{"formula": "MgCd3S2Te2", "sg": "R3m", "case": "(11-20) surface, 10.8 Å film", "xc": "DFT-PBE", "ionization potential [eV]": 5.38}
{"formula": "ordered HfSe₁.₅S₀.₅", "case": "free-standing 2D crystal", "xc": "vdW-DF-cx", "ionization potential [eV]": 5.82}
{"formula": "BP", "case": "slab model of the (110) surface, approximately 11 Å thick", "xc": "PBE0@PBE", "ionization potential [eV]": 6.33}
{"formula": "ferroelectric orthorhombic HfO₂(100) surface", "case": "5.2 Å thick film", "xc": "HSE06@PBE", "ionization potential [eV]": 8.66}
{"formula": "HfOS(001) surface", "sg": "P2₁3", "case": "5.6 Å thick film", "xc": "HSE06@PBE", "ionization potential [eV]": 6.38}
{"formula": "AlBN₂(11-20) surface", "sg": "P3m1", "case": "4.3 Å thick film", "xc": "WC", "ionization potential [eV]": 4.98}
{"formula": "PbSnO2", "sg": "R3m", "case": "(11-20) surface, 5.7 Å film", "xc": "DFT-PBE", "ionization potential [eV]": 4.32}
{"formula": "ScBiSb2Se2Te4", "case": "sheet", "xc": "r2SCAN+rVV10", "ionization potential [eV]": 5.45}